Al3Co3MoW (space group Pmm2) by HSE06 => atomic volume 14 A^3/atom